DFT results

TlOH (P21, No. 4) / r2SCAN+rVV10 / energy of formation -0.89 eV per atom [observed: TlOH (phase not stated): formation enthalpy -239 kJ/mol (298 K)]